Computed values

Within r²SCAN, monoclinic CdIn2F8 (C2/m) is found to have an E above hull of 38 meV per atom, a cohesive energy E_c of 3.85 eV/atom and a mass density of 5.24 g/cm³. Within r²SCAN, monoclinic Y2Ti2SiO9 (C2/m) is found to have a principal EFG component V_zz at the Si site of -1.95 ×10²¹ V/m² and an electric field gradient asymmetry η at the silicon nucleus of 0.33. tetragonal FeOsZn (P4/nmm) was studied in r²SCAN, where its bulk modulus K equals 170 GPa. orthorhombic Li5MnBr8 (Cmmm) was studied in r2SCAN+U, where its effective electron mass in the c direction equals 1.6 m₀ and its electron effective mass m_e* along the a direction equals 26 m₀.